First-principles data

With r²SCAN+U, we obtain for tetragonal LiMn$_4$O$_8$ [I4$_1$/a] (remark: the magnetic order is undecided) a largest atomic magnetic moment of 2.97 Bohr magnetons, a magnetization of 1.26 T and an absolute value of the spin polarization at E$_F$ of 100 %.
With r²SCAN+U, we obtain for triclinic Al$_2$CrBO$_6$ [P1] a largest atomic magnetic moment of 2.30 Bohr magnetons, a magnetization of 0.00 T and an energetic preference for ferromagnetism over the lowest-lying alternative ordering of -62 meV per magnetic atom.
With r²SCAN+rVV10, we obtain for monoclinic AgFeCl$_6$ [P2/m] a largest atomic magnetic moment of 3.96 Bohr magnetons, a magnetization of 0.00 T and an energetic preference for ferromagnetism over the lowest-lying alternative ordering of -15 meV per magnetic atom.
With r2SCAN meta-GGA, we obtain for tetragonal CoO$_2$ [I4/m] a largest atomic magnetic moment of 0.65 Bohr magnetons, a magnetization of 0.00 T and an energetic preference for ferromagnetism over the lowest-lying alternative ordering of -3 meV per magnetic atom.